Simulation summary

Task: estimate the r²SCAN+rVV10 result for a slab model of the orthorhombic Pca21 HfO<sub>2</sub> (001) surface (free-standing, 6 cation layers) (polar axis [001], (1×2) surface cell of 52 Å² with 2 × (OH⁻ adsorbed on the P+ surface, H⁺ on the P− surface)) (remark: not checked against measurements).
Answer: surface stress along the cell's 5.01 Å edge (positive if tensile) 1.49 N/m, surface stress perpendicular to the cell's 5.01 Å edge (positive if tensile) 1.02 N/m and magnitude of the shear surface stress along the cell's 5.01 Å edge 0.70 N/m